Computed values

compound & space group & case & method & result \\
\hline
Mn3V6Ti2Hf & Immm & - & WC & density of states within about 0.4 eV of the Fermi level 1.046 states/eV per atom \\
BaSbO3 & R-3 & -0.75% biaxial strain in the (11-20) plane & DFT-PBEsol & lowest optical phonon at the zone centre (negative if imaginary) 39.97 cm⁻¹ \\
BaSBr & Immm & - & DFT-HSE06 & calculated smallest direct gap 3.451 eV \\
In4AgNi & P4/mmm & at 6 GPa & AM05 & density of states within about 0.2 eV of the Fermi level 0.342 states/eV per atom \\
Mg2ZrO4 & C2/m & - & DFT-PBEsol & electron effective mass 0.73 electron masses \\
TiY3N4 & Cmmm & on the lattice of Y3ZrN4 & DFT-HSE06 & density of states within about 0.2 eV of the Fermi level 0.187 states/eV per atom \\
LuAu2In2 & I4/mmm & on the lattice of LaAu2In2 & optB86b-vdW & density of states within about 0.2 eV of the Fermi level 0.475 states/eV per atom \\
PbSrF6 & R-3m & - & DFT-HSE06 & formation energy -2.73 eV per atom \\